Simulation summary

Within vdW-DF3-opt1, L12 Ru₃Nb (uniaxial [110] strain of -2.4%) is found to have a N(E) within ~0.2 eV of E_F of 1.136 states/eV per atom and a mean magnitude of the group velocity on the Fermi surface of 4.694 10⁵ m/s.

Within vdW-DF-cx, D019 WIr3 in P63/mmc (+1.6% biaxial strain in the (11-20) plane) is found to have a N(E) within ~0.2 eV of E_F of 0.566 states/eV per atom.

Mo₂Lu₂C₃ in C2/m was studied in OFR2, where its N(E) within ~0.2 eV of E_F equals 0.315 states/eV per atom.

Within vdW-DF-cx, RuV in Imma is found to have a N(E) within ~0.2 eV of E_F of 0.918 states/eV per atom and a mean magnitude of the group velocity on the Fermi surface of 3.551 10⁵ m/s.

PtSnHfTe₆ in P3m1 was studied in rev-vdW-DF2, where its N(E) within ~0.2 eV of E_F equals 0.427 states/eV per atom.

Within DFT (r2SCAN), Ga₃Ni₃RuTi in Amm2 is found to have a N(E) within ~0.2 eV of E_F of 0.611 states/eV per atom.

Within r2SCAN+rVV10, Zr₂LaCd₃ in P4/mmm is found to have a N(E) within ~0.2 eV of E_F of 0.920 states/eV per atom.

IrCr₅ in P4/mmm was studied in PBEsol+SOC (remark: doubtful: the average over energy may be far from the value at the Fermi level itself, and can even change the other way), where its N(E) within ~0.2 eV of E_F equals 1.011 states/eV per atom.

AlRh₄Nb in F4̄3m was studied in MS-PBEl, where its N(E) within ~0.2 eV of E_F equals 0.837 states/eV per atom.

Within DFT (r2SCAN), In2GaS in Cmcm (-3% biaxial strain in the (010) plane, other dimensions held) is found to have a N(E) within ~0.2 eV of E_F of 0.314 states/eV per atom and a mean in-plane normal stress in the tension-positive convention of -4.130 GPa.

Within r2SCAN-L, Cu₂BaAs₂ in P4/nmm (remark: doubtful) is found to have a N(E) within ~0.2 eV of E_F of 0.409 states/eV per atom.

1T-NbSe2 in P-3m1 (+4.5% shear strain between [0001] and [11-20]) was studied in DFT (LDA), where its N(E) within ~0.2 eV of E_F equals 0.609 states/eV per atom and its mean magnitude of the group velocity on the Fermi surface equals 4.537 10⁵ m/s.

Ba2AuNiSb2 in P-6m2 was studied in WC, where its N(E) within ~0.2 eV of E_F equals 0.642 states/eV per atom.

Within DFT (r2SCAN), Pt₃Co₃MoTi in P4̄m2 is found to have a N(E) within ~0.2 eV of E_F of 0.640 states/eV per atom, a degree of spin polarisation around E_F of -24.90 % and a largest atomic spin magnetic moment of 1.799 μB.

Within r2SCAN+SOC, La2Rh4FeBi3 in P-4m2 (remark: not the ground state) is found to have a N(E) within ~0.2 eV of E_F of 0.623 states/eV per atom, a largest atomic spin magnetic moment of 3.187 μB and a maximum magnitude of the site-projected orbital moment of 0.080 μB.

Ti6Ga2N in Fm-3m was studied in hybrid DFT (HSE06), where its N(E) within ~0.2 eV of E_F equals 0.979 states/eV per atom.